{"compound": "TiRhAs", "space_group": "P-62m", "method": "r²SCAN", "calculated energy band gap [eV]": 0.0}
{"compound": "Ta2Nb2V3C7", "space_group": "R-3m", "method": "GGA-PBEsol", "near-Fermi-level density of states (DOS, window half-width ≈ 0.4 eV) [states/eV per atom]": 0.456, "G_H [GPa]": 211.7, "modulus of elasticity (Hill average) [GPa]": 521.3, "elastic tensor component C11 [GPa]": 594.8, "elastic tensor component C12 [GPa]": 166.9, "elastic tensor component C13 [GPa]": 211.2}
{"compound": "2H-CuScO₂", "system": "Sc-site Y (YSc), substitution level 1/8", "method": "evGW0@PBEsol", "calculated maximum gap around the Fermi energy [eV]": 3.716, "calculated ε(lowest unoccupied) − ε(highest occupied) [eV]": 3.716, "experimental value": "undoped CuScO2 (phase not stated): optical gap 3.3 eV"}
{"compound": "Pt₄La₃Ge₂", "space_group": "C2/m", "method": "r²SCAN", "near-Fermi-level density of states (DOS, window half-width ≈ 0.4 eV) [states/eV per atom]": 0.630}
{"compound": "tetragonal V₂ZnO₄", "system": "vanadium-site Au (Au_{V}), substitution level 1/8", "method": "HSE12", "remark": "not the ground state", "M_tot per cell [μB]": 12, "largest single-site spin moment (m_max) [μB]": 1.663}
{"compound": "In2Ga5P6As", "space_group": "P1", "system": "Pb substituting for In (next to 2 As and 2 P), 1 in 4", "method": "BLYP+D3(BJ)", "remark": "doubtful: it includes the strain energy of another functional's geometry", "substitution energy [eV]": 1.6}
{"compound": "Ni₂Pt₂Co", "space_group": "I4mm", "system": "Pt-site Pb (PbPt) (next to 4 Co, 4 Ni and 4 Pt), substitution level 1/10", "method": "r²SCAN", "substitution energy [eV]": 1.2}
{"compound": "AlCa₂Sr", "space_group": "P4/mmm", "system": "(110) slab, 10.7 Å thick film", "method": "GGA-PBEsol", "near-Fermi-level density of states (DOS, window half-width ≈ 0.2 eV) [states/eV per atom]": 0.954}
{"compound": "Ti4Ru3Ag", "space_group": "Fmmm", "method": "r²SCAN", "ΔH_f [eV/atom]": -0.5}
{"compound": "Al₃Fe₄", "space_group": "I4/mmm", "method": "MEAM (force field)", "remark": "without LO-TO splitting", "highest optical phonon frequency at Γ [cm^-1]": 358}
{"compound": "Sc₅Ge₃", "space_group": "Fmmm", "system": "neutral missing Sc atom (VSc) (11-fold site), 32-atom supercell, Ge-rich conditions", "method": "HSE", "remark": "doubtful: it includes the strain energy of another functional's geometry", "formation enthalpy [eV]": 0.8}
{"compound": "MoW₄Ge₅Si₅", "space_group": "P1", "system": "Ge-site As (AsGe) (next to 2 Ge, 3 Si and 5 W), substitution level 1/10", "method": "HSEsol", "near-Fermi-level density of states (DOS, window half-width ≈ 0.4 eV) [states/eV per atom]": 0.131}
{"compound": "BiSn₃Ag₄Ba₂", "space_group": "P-4m2", "system": "Sn-site In (InSn) (4-fold site), substitution level 1/12", "method": "HSE", "substitution energy [eV]": 0.0}
{"compound": "La₂AsBr₂", "space_group": "P-3m1", "method": "rev-vdW-DF2", "near-Fermi-level density of states (DOS, window half-width ≈ 0.4 eV) [states/eV per atom]": 0.372}
{"compound": "Zn₂Ta₃N", "space_group": "P4₁32", "system": "(001) slab, 5.2 Å thick film", "method": "r2SCAN+rVV10", "surface formation energy [J/m2]": 3.1}
{"compound": "BaAl₂S₄ (barium thioaluminate)", "space_group": "I422", "method": "GGA-PBEsol", "ΔH_f [eV/atom]": -1.5}
{"compound": "Co₃Fe₅B₄", "space_group": "Cm", "system": "Fe-site Ni (NiFe) (site 4 of 5), substitution level 1/15", "method": "HSE", "remark": "doubtful: it includes the strain energy of another functional's geometry", "substitution energy [eV]": -0.3}
{"compound": "B2 NiAl", "space_group": "Pm-3m", "system": "Sn substituting for Ni, 1 in 16", "method": "MACE-MPA-0 (machine-learned potential)", "substitution energy [eV]": 3.7}
{"compound": "In₄Cu", "space_group": "C2/m", "method": "HSE", "near-Fermi-level density of states (DOS, window half-width ≈ 0.4 eV) [states/eV per atom]": 0.340}
{"compound": "Nb₃N₂", "space_group": "R-3c", "system": "(10-11) slab, 4.3 Å thick film", "method": "MACE-MPA-0 (machine-learned potential)", "surface formation energy [J/m2]": 2.3}
{"compound": "W2Co3Ni3", "space_group": "R32", "system": "(10-10) surface, 7.7 Å film", "method": "GGA-PBEsol", "net magnetization [μB per atom]": 0.1}
{"compound": "Ta₂BaSe₃S₃", "space_group": "Cm", "method": "optB88-vdW", "remark": "doubtful: it includes the strain energy of another functional's geometry", "mixing energy relative to BaTa₂S₆ and BaTa₂Se₆ in the C2/m structure [meV per atom]": -23.00}
{"compound": "FeK₂GeTe₄", "space_group": "I-42m", "system": "neutral missing K atom (VK), 32-atom supercell", "method": "r2SCAN+rVV10", "M_tot per cell [μB]": 17, "largest single-site spin moment (m_max) [μB]": 3.567}
{"compound": "Sr₄N₂BrI", "space_group": "R-3m", "system": "N-site C (CN), substitution level 1/8", "method": "GGA-PBEsol", "calculated maximum gap around the Fermi energy [eV]": 0.939, "calculated ε(lowest unoccupied) − ε(highest occupied) [eV]": 0.154}
{"compound": "AlNbZrC", "space_group": "P6₃mc", "system": "Al-site Ge (GeAl), substitution level 1/8", "method": "r²SCAN", "unit-cell parameter a [Å]": 3.194, "c [Å]": 14.23, "average bond length at the dopant site (12 nearest neighbors) [Å]": 3.054, "relative change in mean atomic volume [%]": -0.582}
{"compound": "Rh₈W", "space_group": "I4/mmm", "method": "PET-OMAD-S (machine-learned potential)", "remark": "without LO-TO splitting", "highest optical phonon frequency at Γ [cm^-1]": 244}
{"compound": "V₃TiC₂Ge₂", "space_group": "P3m1", "system": "neutral Ge-on-vanadium antisite defect (Ge_{V}) (site 2 of 3), 32-atom supercell", "method": "GGA-PBEsol", "near-Fermi-level density of states (DOS, window half-width ≈ 0.4 eV) [states/eV per atom]": 0.602}
{"compound": "Cr₅BSi₃", "space_group": "P6₃/mcm", "system": "Si-site Ge (GeSi), substitution level 1/12", "method": "GGA-PBEsol", "near-Fermi-level density of states (DOS, window half-width ≈ 0.4 eV) [states/eV per atom]": 0.980, "DOS spin polarization near E_F [%]": -1.97, "M_tot per cell [μB]": 8.191, "largest single-site spin moment (m_max) [μB]": 0.516}
{"compound": "Al₃Cu₂", "space_group": "P-3m1", "system": "Cu-site Pd (PdCu), substitution level 1/12", "method": "vdW-DF-C09", "remark": "doubtful: it includes the strain energy of another functional's geometry", "substitution energy [eV]": -1.7}
{"compound": "GaCu₂BaS₄", "space_group": "I-42m", "system": "neutral Ga-on-S antisite defect (GaS), 32-atom supercell", "method": "r²SCAN", "near-Fermi-level density of states (DOS, window half-width ≈ 0.4 eV) [states/eV per atom]": 0.297}
{"compound": "MgCdO2", "space_group": "Pmmn", "system": "(010) surface, 9.0 Å film", "method": "OFR2", "electron affinity (EA) [eV]": 3.5}
{"compound": "Yb₄As₃", "space_group": "I-43d", "system": "neutral Xe in an interstitial position (Xeᵢ), 28-atom supercell", "method": "TASK", "near-Fermi-level density of states (DOS, window half-width ≈ 0.4 eV) [states/eV per atom]": 0.325}